DFT-HSE06 gives Ga on As's site near the interface of HfO2 on GaAs(110) (5.2 Å into the GaAs from interface 1, the upper (110) face of GaAs against HfO2, at a site bonded to 4 Ga) (remark: one site in one model; its depth differs with its charge; this method missed its lab check) a U_eff = E(q+1) + E(q−1) − 2E(q) at q = +1 of 0.15 eV.

DFT-r2SCAN gives V_Si near the SiO2/4H-SiC(11-20) interface (4H-SiC side of interface 1, 0.7 Å deep, C_3O_1 site) (remark: one site in one model; a lower electronic state wasn't relaxed; not converged with the cell's size; the same calculation in HSE06 missed its lab check) a U_eff = E(q+1) + E(q−1) − 2E(q) at q = -3 of 0.51 eV.

HISS predicts that interstitial O in amorphous In-Ga-Zn oxide (In:Ga:Zn = 1:1:2) (at a site where it rests at charge 0 as a peroxide ion, with O bonded to Ga at 1.89 Å, Ga at 1.97 Å, and O bonded to Zn at 2.10 Å, In at 2.14 Å) (remark: a learned potential made the glass; not checked against measurements, and a related check on crystals missed; a single hole may be bound too weakly; one site in one model; includes a lasting rearrangement of the glass; a lower form of another sort isn't counted) has an effective Hubbard correlation energy U of the defect of -0.86 eV.

DFT-HSE06 gives O_i point defect near the interface of a-Al2O3 on a-In3GaZn2O8 (2.5 Å into the amorphous In3GaZn2O8 from interface 2, bonded to 1 Ga + 2 In + 1 Zn at charge +1, bonded to 3 In + 1 Zn at charge -2) (remark: one site in one model; the defect moves or rebonds away from this site; not converged with the cell's size; this method missed its lab check) a U_eff = E(q+1) + E(q−1) − 2E(q) at q = 0 of 1.73 eV.

HISS predicts that interstitial hydrogen near the SiO2-on-Si0.5Ge0.5(001) interface, Si0.5Ge0.5 strained to Si (z = 5.4 Å into a-SiO2 (z = 0 at interface 1), nearest bonded atoms 1 O at q = +1 and 1 Si at q = -1) (remark: one site in one model; its depth differs with its charge; the same calculation in HSE06 missed its lab check) has a U_eff = E(q+1) + E(q−1) − 2E(q) at q = 0 of -0.89 eV.

DFT-HSE06 predicts that interstitial O near the interface of amorphous Al2O3 on β-Ga2O3(-201) (4.2 Å into the β-Ga2O3 from interface 1, bonded to 2 O at charge +2, bonded to 3 Ga at charge -2) (remark: one site in one model; its depth differs with its charge; this method missed its lab check) has a U_eff = E(q+1) + E(q−1) − 2E(q) at q = +1 of 0.74 eV and a U_eff = E(q+1) + E(q−1) − 2E(q) at q = 0 of 2.06 eV.

TASK predicts that interstitial H near the SiO2/Ge(001) interface (z = 1.0 Å into a-SiO2 (z = 0 at interface 2), nearest bonded atoms 1 O at q = +1 and 1 Ge at q = -1) (remark: one site in one model; its rebonding leaves an atom further out short of a bond; the H stays a proton, with its electrons on the stack's own atoms; its depth differs with its charge; the same calculation in HSE06 missed its lab check) has a U_eff = E(q+1) + E(q−1) − 2E(q) at q = 0 of -0.49 eV.

DFT-r2SCAN predicts that interstitial O near the interface of SiO2 on the polar faces of GaN (0.2 Å into the GaN from interface 1, the Ga face, (0001), of GaN against SiO2, bonded to 4 Ga at charge +2, bonded to 3 Ga at charge -2) (remark: one site in one model; includes a wider rearrangement of the stack; the defect moves or rebonds away from this site; its depth differs with its charge; the same calculation in HSE06 missed its lab check) has a U_eff = E(q+1) + E(q−1) − 2E(q) at q = +1 of 0.39 eV.

HISS gives a vacant In site near the interface of HfO2 with In-terminated InAs(001) (6.7 Å into the InAs from interface 2, the lower cation-terminated (001) face of InAs against HfO2, at a site bonded to 4 As) (remark: one site in one model; the defect moves or rebonds away from this site; a broken-symmetry spin state; the same calculation in HSE06 missed its lab check) a U_eff = E(q+1) + E(q−1) − 2E(q) at q = 0 of -0.43 eV and a U_eff = E(q+1) + E(q−1) − 2E(q) at q = -1 of -0.20 eV.

TASK gives a P vacancy near the interface of Al2O3 on In-terminated InP(001) (2.0 Å into the InP from interface 1, the upper cation-terminated (001) face of InP against Al2O3, at a site bonded to 4 In) (remark: one site in one model; includes a wider rearrangement of the stack; the same calculation in HSE06 missed its lab check) a U_eff = E(q+1) + E(q−1) − 2E(q) at q = +2 of -0.81 eV.

TASK predicts that a near-interface Si vacancy in Al2O3/Si(001) (8.6 Å into the Si from interface 2, the lower (001) face of Si against Al2O3, at a site bonded to 4 Si) (remark: one site in one model; a nearby site is lower; a lower state of another sort isn't counted; not converged with the cell's size; a broken-symmetry spin state; the same calculation in HSE06 missed its lab check) has a U_eff = E(q+1) + E(q−1) − 2E(q) at q = -1 of 0.26 eV.

TASK predicts that a Ga vacancy near the interface of Si3N4 on the polar faces of Al0.25Ga0.75N (0.7 Å into the Al0.25Ga0.75N from interface 1, the metal face, (0001), of Al0.25Ga0.75N against Si3N4, at a site bonded to 4 N) (remark: one site in one model; includes a wider rearrangement of the stack; the same calculation in HSE06 missed its lab check) has a U_eff = E(q+1) + E(q−1) − 2E(q) at q = +1 of 1.38 eV and a U_eff = E(q+1) + E(q−1) − 2E(q) at q = 0 of -0.39 eV.

DFT-r2SCAN predicts that substitutional Al on an Zr site near the amorphous ZrO2/amorphous Al2O3 interface (7-coordinated site (all O) in amorphous ZrO2, 1.3 Å away from interface 1) (remark: one site in one model; involves a charge at which the stack's own anions bond to each other; not converged with the cell's size; the same calculation in HSE06 missed its lab check) has a U_eff = E(q+1) + E(q−1) − 2E(q) at q = +1 of 1.18 eV and a U_eff = E(q+1) + E(q−1) − 2E(q) at q = 0 of -1.14 eV.

HISS gives substitutional Ga on an Si site near the amorphous SiO2/amorphous InGaZnO4 interface (4-coordinated site (all O) in amorphous SiO2, 0.3 Å away from interface 2) (remark: one site in one model; involves a charge at which the stack's own anions bond to each other; the same calculation in HSE06 missed its lab check) a U_eff = E(q+1) + E(q−1) − 2E(q) at q = 0 of 0.44 eV.

DFT-r2SCAN gives an As vacancy in the interfacial region of pseudomorphic In0.5Al0.5As on In0.5Ga0.5As(001) (in the In0.5Al0.5As, 2.2 Å away from interface 1, site bonded to 2 aluminum and 2 indium atoms) (remark: one site in one model; the defect moves or rebonds away from this site; includes a wider rearrangement of the stack; not converged with the cell's size; the same calculation in HSE06 missed its lab check) a U_eff = E(q+1) + E(q−1) − 2E(q) at q = -2 of -0.14 eV.

HISS gives substitutional N on an O site near the amorphous Al2O3/amorphous InGaZn4O7 interface (site with 2 Al and 2 Zn neighbors in amorphous Al2O3, 0.0 Å away from interface 1) (remark: one site in one model; includes a wider rearrangement of the stack; not converged with the cell's size; the same calculation in HSE06 missed its lab check) a U_eff = E(q+1) + E(q−1) − 2E(q) at q = +2 of 1.13 eV and a U_eff = E(q+1) + E(q−1) − 2E(q) at q = +1 of -0.07 eV.

HISS gives interstitial H near the Si3N4/Si(001) interface (z = 1.5 Å into a-Si3N4 (z = 0 at interface 2), nearest bonded atoms 1 N at q = +1 and 1 Si at q = -1) (remark: one site in one model; the H stays a proton, with its electrons on the stack's own atoms; its depth differs with its charge; the same calculation in HSE06 missed its lab check) a U_eff = E(q+1) + E(q−1) − 2E(q) at q = 0 of -1.50 eV.

HISS predicts that O_i point defect near the interface of a-Al2O3 on a-InGaZnO4 (z = 5.0 Å into a-Al2O3 (z = 0 at interface 2), nearest bonded atoms 1 O at q = +2 and 3 Al at q = -2) (remark: one site in one model; not converged with the cell's size; its depth differs with its charge; the same calculation in HSE06 missed its lab check) has a U_eff = E(q+1) + E(q−1) − 2E(q) at q = +1 of -0.09 eV, a U_eff = E(q+1) + E(q−1) − 2E(q) at q = 0 of 1.80 eV and a U_eff = E(q+1) + E(q−1) − 2E(q) at q = -1 of -0.78 eV.

HISS gives O interstitial near the m-HfO2(001)/a-SiO2 interface (0.3 Å into the monoclinic HfO2 from interface 2, bonded to 2 O at charge +2, bonded to 2 Hf + 1 Si at charge -2) (remark: one site in one model; the defect moves or rebonds away from this site; its depth differs with its charge; the same calculation in HSE06 missed its lab check) a U_eff = E(q+1) + E(q−1) − 2E(q) at q = +1 of 1.35 eV and a U_eff = E(q+1) + E(q−1) − 2E(q) at q = 0 of 0.92 eV.

TASK predicts that an O vacancy near the interface of orthorhombic HfO2(100) on amorphous Al2O3 (o-HfO2, d = 2.8 Å from interface 2, 4 Hf neighbours) (remark: one site in one model; the same calculation in HSE06 missed its lab check) has a U_eff = E(q+1) + E(q−1) − 2E(q) at q = 0 of 1.58 eV and a U_eff = E(q+1) + E(q−1) − 2E(q) at q = -1 of 0.48 eV.

DFT-r2SCAN gives C_i point defect near the interface of a-Al2O3 on a-InGa3Zn2O8 (0.8 Å into the amorphous InGa3Zn2O8 from interface 2, bonded to 1 Ga + 2 O at charge +2, bonded to 1 Ga + 1 In + 1 O at charge 0) (remark: one site in one model; includes a wider rearrangement of the stack; the same calculation in HSE06 missed its lab check) a U_eff = E(q+1) + E(q−1) − 2E(q) at q = +1 of -1.01 eV.

DFT-HSE06 predicts that V_Si near the Al2O3/4H-SiC(0001) interface (in 4H-SiC, 5.9 Å from interface 1 on the Si face (0001) facing Al2O3, bonded to 4 C) (remark: one site in one model; the defect moves or rebonds away from this site; this method missed its lab check) has a U_eff = E(q+1) + E(q−1) − 2E(q) at q = +1 of 0.67 eV, a U_eff = E(q+1) + E(q−1) − 2E(q) at q = 0 of 0.03 eV and a U_eff = E(q+1) + E(q−1) − 2E(q) at q = -1 of 0.33 eV.

HISS predicts that a Si vacancy near the interface of HfSiO4 on Si(001) (0.4 Å into the Si from interface 1, the upper (001) face of Si against HfSiO4, at a site bonded to 2 O + 2 Si) (remark: one site in one model; includes a wider rearrangement of the stack; not converged with the cell's size; the same calculation in HSE06 missed its lab check) has a U_eff = E(q+1) + E(q−1) − 2E(q) at q = -1 of -0.53 eV.

HISS predicts that an In vacancy near the interface of pseudomorphic In0.5Ga0.5As on InP(001) (6.7 Å into the InP from interface 1, at a site bonded to 4 P) (remark: one site in one model; the defect moves or rebonds away from this site; not converged with the cell's size; the same calculation in HSE06 missed its lab check) has a U_eff = E(q+1) + E(q−1) − 2E(q) at q = 0 of -0.05 eV, a U_eff = E(q+1) + E(q−1) − 2E(q) at q = -1 of -0.81 eV and a U_eff = E(q+1) + E(q−1) − 2E(q) at q = -2 of 0.56 eV.

DD-PBE0 gives O_i in a-In-Ga-Zn-O (In:Ga:Zn = 3:1:2) (site whose relaxed q = 0 state is a peroxy group, bonds in Å: first O to Ga 1.86 and In 2.27, second O to Zn 2.02 and In 2.32) (remark: a learned potential made the glass; not checked against measurements, and a related check on crystals missed; a single hole may be bound too weakly; one site in one model) an effective Hubbard correlation energy U of the defect of -1.07 eV.

DFT-r2SCAN predicts that an N vacancy near the interface of SiO2 on Si3N4 (model 2) (3-coordinated site (all Si) in amorphous Si3N4, 6.3 Å away from interface 2) (remark: one site in one model; its rebonding leaves an atom further out short of a bond; the same calculation in HSE06 missed its lab check) has a U_eff = E(q+1) + E(q−1) − 2E(q) at q = +2 of 0.79 eV.

TASK gives O-vacancy defect near the interface between SiO2 and Si(001) (2-coordinated site (all Si) in amorphous SiO2, 3.1 Å away from interface 2) (remark: one site in one model; its rebonding leaves an atom further out short of a bond; the defect moves or rebonds away from this site; the same calculation in HSE06 missed its lab check) a U_eff = E(q+1) + E(q−1) − 2E(q) at q = -1 of -0.33 eV.

TASK predicts that an N vacancy near the interface of SiO2 on the polar faces of Al0.25Ga0.75N (3.9 Å into the Al0.25Ga0.75N from interface 1, the metal face, (0001), of Al0.25Ga0.75N against SiO2, at a site bonded to 2 Al + 2 Ga) (remark: one site in one model; includes a wider rearrangement of the stack; not converged with the cell's size; an unsure charge correction; the same calculation in HSE06 missed its lab check) has a U_eff = E(q+1) + E(q−1) − 2E(q) at q = +2 of -0.18 eV.

HISS gives an O vacancy near the a-Al2O3/ZnO(11-20) interface (interface 1, 2.3 Å into ZnO, 4×Zn coordination) (remark: one site in one model; the same calculation in HSE06 missed its lab check) a U_eff = E(q+1) + E(q−1) − 2E(q) at q = +1 of -0.49 eV.

DFT-HSE06 gives a near-interface Si vacancy in HfO2/Si(001) (4-fold Si-coordinated site in Si, 1.7 Å away from interface 1, where the upper Si(001) face meets HfO2) (remark: one site in one model; the defect moves or rebonds away from this site; includes a wider rearrangement of the stack; not converged with the cell's size; this method missed its lab check) a U_eff = E(q+1) + E(q−1) − 2E(q) at q = +1 of 0.08 eV and a U_eff = E(q+1) + E(q−1) − 2E(q) at q = 0 of 1.49 eV.

TASK gives substitutional Ga on an Hf site near the amorphous HfO2/amorphous InGa3Zn2O8 interface (7-coordinated site (all O) in amorphous HfO2, 6.1 Å away from interface 1) (remark: one site in one model; includes a wider rearrangement of the stack; involves a charge at which the stack's own anions bond to each other; the same calculation in HSE06 missed its lab check) a U_eff = E(q+1) + E(q−1) − 2E(q) at q = +1 of 0.48 eV and a U_eff = E(q+1) + E(q−1) − 2E(q) at q = 0 of -0.66 eV.

HISS gives interstitial O near the orthorhombic Hf0.5Zr0.5O2(100)/amorphous SiO2 interface (1.6 Å into the orthorhombic Hf0.5Zr0.5O2 from interface 2, bonded to 2 Hf + 1 O + 1 Zr at charge +2, bonded to 1 Hf + 2 Zr at charge -2) (remark: one site in one model; includes a wider rearrangement of the stack; the defect moves or rebonds away from this site; the same calculation in HSE06 missed its lab check) a U_eff = E(q+1) + E(q−1) − 2E(q) at q = 0 of 1.84 eV and a U_eff = E(q+1) + E(q−1) − 2E(q) at q = -1 of -1.30 eV.